Calculated properties

Formula & Symmetry & Case & Functional & Mean in-plane stress (negative in compression) [GPa] \\
\hline
cadmium pyrotantalate & No. 227 & ε$_{biax}$ = -1.5% in the (001) plane & DFT-PBEsol & -4.585 \\